Crystal; Case; Theory; Result
GeSb2S4; two-dimensional structure, parallel-stacked bilayer, S on top of Sb; rev-vdW-DF2; "density of states within about 0.2 eV of the Fermi level 0.117 states/eV per atom; binding energy of the two layers 0.296 J/m²"
FeI2; sheet, two layers, parallel, I over a deeper I; r²SCAN; "density of states within about 0.2 eV of the Fermi level 0.893 states/eV per atom; spin polarisation near the Fermi level -100 %; largest spin moment on one atom 3.505 μB"
CrSe2; two-dimensional structure, bilayer, parallel stacking, Se above subsurface Se; r²SCAN+rVV10; "density of states within about 0.2 eV of the Fermi level 0.593 states/eV per atom; spin polarisation near the Fermi level 57.58 %; largest spin moment on one atom 2.634 μB; binding energy of the two layers 0.398 J/m²"
NbNI; sheet, two layers, parallel, I over Nb; PBE+D3(BJ); "density of states within about 0.2 eV of the Fermi level 0.560 states/eV per atom; binding energy of the two layers 0.496 J/m²"
VSSe; two-dimensional structure, parallel-stacked bilayer, Se on top of S; LDA; "density of states within about 0.2 eV of the Fermi level 0.846 states/eV per atom; largest spin moment on one atom 0.016 μB"
NbSeTe; two-dimensional structure, 180°-twisted bilayer with Se in the hollow position; SCAN; density of states within about 0.2 eV of the Fermi level 0.914 states/eV per atom
HfSTe; two-dimensional structure; LDA; density of states within about 0.2 eV of the Fermi level 0.270 states/eV per atom
VS2; two-dimensional structure, 180°-twisted bilayer with S in the hollow position; LDA; "density of states within about 0.2 eV of the Fermi level 0.954 states/eV per atom; largest spin moment on one atom 0.000 μB"
TaS2; sheet, two layers, parallel, S over S; r²SCAN+D3(BJ); "density of states within about 0.2 eV of the Fermi level 0.510 states/eV per atom; binding energy of the two layers 0.302 J/m²"
TiSe2; two-dimensional structure, bilayer, parallel stacking, Se above subsurface Se; SCAN; density of states within about 0.2 eV of the Fermi level 0.223 states/eV per atom
CoO2; two-dimensional structure, bilayer, parallel stacking, O above subsurface O; LDA; "density of states within about 0.2 eV of the Fermi level 0.860 states/eV per atom; spin polarisation near the Fermi level -50.12 %; largest spin moment on one atom 0.624 μB"
NbS2; two-dimensional structure; GGA-PBE; density of states within about 0.2 eV of the Fermi level 0.592 states/eV per atom
Ge2P2Te; two-dimensional structure; PBE+D3(BJ); density of states within about 0.2 eV of the Fermi level 0.371 states/eV per atom
Pt2STe; two-dimensional structure; RPBE; density of states within about 0.2 eV of the Fermi level 0.570 states/eV per atom
CrPI; two-dimensional structure, parallel-stacked bilayer, P on top of Cr; rev-vdW-DF2; "density of states within about 0.2 eV of the Fermi level 0.567 states/eV per atom; spin polarisation near the Fermi level 98.53 %; largest spin moment on one atom 2.352 μB; binding energy of the two layers 0.551 J/m²"
PtTe; two-dimensional structure, double layer, interlayer rotation 180°, Te at the Pt top site; WC; density of states within about 0.2 eV of the Fermi level 0.510 states/eV per atom